Crystal & Case & Method & Remark & net spin polarization N↑ − N↓ in charge state +1 [μ_B] & Hirshfeld spin moment of the Si atom carrying the most spin, charge state +1 [μ_B] \\
\hline
N on C's site with added H near the interface of nitrided SiO2 on the polar faces of 4H-SiC & 1.4 Å into the 4H-SiC from interface 1, the Si face, (0001), of 4H-SiC against nitrided SiO2 & HSE06 & one site in one model; its depth differs with its charge & 1 & 0.17 \\